Calculated properties

HSE06 on r2SCAN+rVV10 geometries predicts that Hf₀.₅Zr₀.₅O₂ (polar orthorhombic Pca2₁) doped with Gd on 6.25% of the cation sublattice and charge-balanced by vacancies on 1.56% of O sites ((111) thin film, in-plane biaxial strain +3%, one Hf₁₅Zr₁₅Gd₂O₆₃ quasirandom supercell, homogeneous ferroelectric switching with the path passing through the tetragonal polymorph) (remark: not checked against measurements) has a ΔE_sw (switching barrier) of 19.1 meV per formula unit.

PBEsol gives wurtzite Al₀.₈₃Sc₀.₁₇N containing 4.17 at.% lanthanum relative to total cations (zero pressure, single Al₃₈Sc₈La₂N₄₈ SQS realization, uniform (no nucleation or domain walls) switching through the layered hexagonal structure) (remark: not checked against measurements) a ΔE_sw (switching barrier) of 160.6 meV per formula unit, a total energy change on polarization reversal with the dopant configuration frozen of 0.6 meV per formula unit and a spontaneous polarization P_s (half the switched charge along c) of 119.9 μC/cm2.

HSE06 on r2SCAN+rVV10 geometries gives Pca2₁ ZrO₂ with 9.38% Ce on the cation sites (cell relaxed to zero stress, single Zr₂₉Ce₃O₆₄ SQS, all units switched together via the tetragonal structure) (remark: not checked against measurements) a ΔE_sw (switching barrier) of 26.8 meV per formula unit.

LDA predicts that wurtzite Al0.75Sc0.25N with La on 2.08% of the cation sites (stress-free, one quasi-random Al35Sc12LaN48 cell, uniform polarization reversal through the layered hexagonal structure) (remark: not checked against measurements) has a ΔE_sw (switching barrier) of 101.7 meV per formula unit, a total energy change on polarization reversal with the dopant configuration frozen of 11.9 meV per formula unit and a spontaneous polarization P_s (half the switched charge along c) of 116.4 μC/cm2.

r2SCAN predicts that wurtzite Al₀.₈₃Sc₀.₁₇N containing 2.08 at.% lanthanum relative to total cations (zero pressure, single Al₃₉Sc₈LaN₄₈ SQS realization, uniform (no nucleation or domain walls) switching through the layered hexagonal structure) (remark: not checked against measurements) has a ΔE_sw (switching barrier) of 181.7 meV per formula unit, a total energy change on polarization reversal with the dopant configuration frozen of 2.5 meV per formula unit and a spontaneous polarization P_s (half the switched charge along c) of 122.9 μC/cm2.

LDA gives Pca21-phase HfO₂ with yttrium on 6.25% of its cation sites, 1.56% of its O sites vacant to compensate and a further 3.12% vacant without compensation (no applied stress, one quasirandom Hf₃₀Y₂O₆₁ supercell, single-domain homogeneous reversal, Pbcm-mediated, O crossing from one side of the cation planes to the other) (remark: not checked against measurements; an electronic state is unsure) a ΔE_sw (switching barrier) of 149.0 meV per formula unit, a total energy change on polarization reversal with the dopant configuration frozen of 18.3 meV per formula unit and a spontaneous polarization P_s (half the switched charge along c) of 65.7 μC/cm2.

r2SCAN predicts that ZrO₂ (polar orthorhombic Pca2₁) doped with Ca on 3.12% of the cation sublattice and charge-balanced by vacancies on 1.56% of O sites (-1% biaxially strained (001) film, disorder represented by a single Zr₃₁CaO₆₃ SQS, concerted polarization flip, polar and spacer layers exchanging roles) (remark: not checked against measurements) has a ΔE_sw (switching barrier) of 43.0 meV per formula unit, a total energy change on polarization reversal with the dopant configuration frozen of 20.5 meV per formula unit and a spontaneous polarization P_s (half the switched charge along c) of 50.5 μC/cm2.

HSE06 on r2SCAN+rVV10 geometries predicts that polar orthorhombic ZrO₂ (space group Pca2₁) ((111) film, -1% biaxial strain, lowest-barrier unconstrained switching path found, 32 f.u.) (remark: not checked against measurements) has a ΔE_sw (switching barrier) of 40.9 meV per formula unit.

LDA gives wurtzite GaN with In on 33.3% of the cation sites ((0001) film at +2% biaxial strain, one quasi-random Ga32In16N48 cell, uniform polarization reversal through the layered hexagonal structure) (remark: not checked against measurements) a ΔE_sw (switching barrier) of 428.5 meV per formula unit, a total energy change on polarization reversal with the dopant configuration frozen of 0.2 meV per formula unit and a spontaneous polarization P_s (half the switched charge along c) of 118.6 μC/cm2.

PBEsol predicts that polar orthorhombic (Pca21) Hf0.5Zr0.5O2 with Ce on 25% of the cation sites (stress-free, one quasi-random Hf12Zr12Ce8O64 cell, uniform polarization reversal through the tetragonal structure) (remark: not checked against measurements) has a ΔE_sw (switching barrier) of 10.6 meV per formula unit, a total energy change on polarization reversal with the dopant configuration frozen of -2.2 meV per formula unit and a spontaneous polarization P_s (half the switched charge along c) of 38.9 μC/cm2.

r2SCAN+rVV10 predicts that wurtzite Zn₀.₆₇Mg₀.₃₃O containing 8.33 at.% strontium relative to total cations (zero pressure, single Zn₂₈Mg₁₆Sr₄O₄₈ SQS realization, lowest switching path found with all atoms free to move independently, 48 f.u.) (remark: not checked against measurements) has a ΔE_sw (switching barrier) of 49.5 meV per formula unit.

LDA predicts that HfO₂:(Sc,Nb) in the polar Pca2₁ phase, on 12.5% and 12.5% of cation sites respectively (σ = 0, one Hf₂₄Sc₄Nb₄O₆₄ SQS supercell, coherent polarization reversal with polar/spacer layer exchange) (remark: not checked against measurements) has a ΔE_sw (switching barrier) of 116.2 meV per formula unit, a total energy change on polarization reversal with the dopant configuration frozen of 2.6 meV per formula unit and a spontaneous polarization P_s (half the switched charge along c) of 58.2 μC/cm2.

r2SCAN+rVV10 gives wurtzite AlN with Y on 33.3% of the cation sites (stress-free, one quasi-random Al32Y16N48 cell, lowest unconstrained path found for polarization reversal in 48 formula units) (remark: not checked against measurements) a ΔE_sw (switching barrier) of 27.7 meV per formula unit.

LDA predicts that wurtzite GaN containing 16.7 at.% scandium relative to total cations (uniform switching path through layered-hexagonal, (0001) film, ε_biax = -3%, one quasirandom Ga₄₀Sc₈N₄₈ cell) (remark: not checked against measurements) has a ΔE_sw (switching barrier) of 601.7 meV per formula unit and a total energy change on polarization reversal with the dopant configuration frozen of 0.7 meV per formula unit.

HSE06 on r2SCAN+rVV10 geometries predicts that Pca2₁ HfO₂ with 6.25% Ce on the cation sites (Hf₃₀Ce₂O₆₄ SQS (one configuration), (001) film strained biaxially by 0%, collective polarization reversal, anions crossing the cation planes, Pbcm-mediated) (remark: not checked against measurements) has a ΔE_sw (switching barrier) of 196.6 meV per formula unit.

LDA predicts that polar orthorhombic (Pca21) ZrO2 with Ce on 6.25% of the cation sites, with the dopants filling adjacent cation planes in turn, normal to the polar phase's b axis (stress-free, Zr30Ce2O64 cell, uniform polarization reversal with oxygen crossing the cation planes, through Pbcm) (remark: not checked against measurements) has a ΔE_sw (switching barrier) of 133.8 meV per formula unit, a total energy change on polarization reversal with the dopant configuration frozen of -0.2 meV per formula unit and a spontaneous polarization P_s (half the switched charge along c) of 67.9 μC/cm2.